Computed values

At the r2SCAN level, Heusler Rh2MnGe (Fm-3m) shows an E$_f$ of -0.57 eV/atom.

At the r2SCAN+rVV10 level, AgBi$_2$I$_7$ (P$\bar{1}$) shows an E$_f$ of -0.42 eV/atom.

According to r2SCAN+U, Bi$_2$FeGaO$_6$ (R3) has an E$_f$ of -1.63 eV/atom.

At the r2SCAN level, ordered Hf$_{1.5}$Zr$_{0.5}$B$_3$ (Amm2) shows an E$_f$ of -0.96 eV/atom.

At the vdW-DF-cx level, In2MoS2 (P63/mmc) shows an E$_f$ of -0.52 eV/atom.

At the r2SCAN level, KLiLaTaO$_5$ (P4/nmm) shows an E$_f$ of -3.03 eV/atom.

At the r2SCAN level, CsPt9AgSiSb2 (Amm2) shows an E$_f$ of -0.36 eV/atom.

At the r2SCAN+rVV10 level, BaGe$_2$Te$_5$ (P1) shows an E$_f$ of -0.55 eV/atom.